{"formula": "Zr₅CN₄", "sg": "R3̄m, #166", "xc": "DFT-PBEsol", "mass density [g/cm3]": 7.27, "ΔE vs. competing phases [meV/atom]": 16, "electronic DOS g(EF) [per eV per atom]": 0.19}
{"formula": "Mn₇CdY₈O₂₄", "sg": "P1̄, #2", "xc": "r²SCAN+U", "mass density [g/cm3]": 5.75, "ΔE vs. competing phases [meV/atom]": 21}
{"formula": "Nd3Sc2Ga3O12", "sg": "Ia-3d", "xc": "DFT-r2SCAN", "mass density [g/cm3]": 5.95, "ΔE vs. competing phases [meV/atom]": -38}
{"formula": "Ti12Co13ZnAl33", "sg": "P4/mmm", "xc": "DFT-r2SCAN", "mass density [g/cm3]": 4.68, "ΔE vs. competing phases [meV/atom]": 33, "E_coh [eV/atom]": 4.51, "electronic DOS g(EF) [per eV per atom]": 0.47}
{"formula": "La16Ni7GaO24F16", "sg": "P-1", "xc": "r²SCAN+U", "mass density [g/cm3]": 6.50, "ΔE vs. competing phases [meV/atom]": 126}
{"formula": "Sc₂CuAgO₄", "sg": "R3̄m, #166", "xc": "r²SCAN+rVV10", "mass density [g/cm3]": 5.15, "ΔE vs. competing phases [meV/atom]": 71, "E_coh [eV/atom]": 5.97}
{"formula": "WNdN₃", "sg": "R3c, #161", "xc": "MS2", "mass density [g/cm3]": 9.87}
{"formula": "TaAg₃Te₄", "sg": "Pm, #6", "case": "spin-restricted", "xc": "DFT-r2SCAN", "mass density [g/cm3]": 7.88, "E_coh [eV/atom]": 3.25, "electronic DOS g(EF) [per eV per atom]": 0.06}
{"formula": "ordered CdSe₀.₅S₀.₅", "sg": "I4₁/amd, #141", "xc": "r²SCAN+rVV10", "mass density [g/cm3]": 6.54, "ΔE vs. competing phases [meV/atom]": 57, "E_coh [eV/atom]": 2.81}
{"formula": "Mo₂Cs₃O₈", "sg": "P1, #1", "xc": "r²SCAN+U", "mass density [g/cm3]": 4.13, "ΔE vs. competing phases [meV/atom]": 40}
{"formula": "MoK₃O₅", "sg": "C2/c, #15", "xc": "r²SCAN+U", "mass density [g/cm3]": 2.99, "ΔE vs. competing phases [meV/atom]": 92}
{"formula": "2H delafossite cuprous chromite", "xc": "r²SCAN+U", "mass density [g/cm3]": 5.60}